DFT results

Calculations on Pt₂AgZn in No. 166 with r2SCAN yield a single-crystal elastic constant C11 of 274 GPa, a single-crystal elastic constant C12 of 125 GPa, a single-crystal elastic constant C13 of 135 GPa, a single-crystal elastic constant C33 of 273 GPa, a single-crystal elastic constant C44 of 41.7 GPa and a single-crystal elastic constant C14 of 19.7 GPa.